Computed values

La₃U₂Pt₂In₄ [Pbam, no. 55]
functional: r2SCAN
remark: the magnetic order is undecided
magnetic moment: 0.00 Bohr magnetons per atom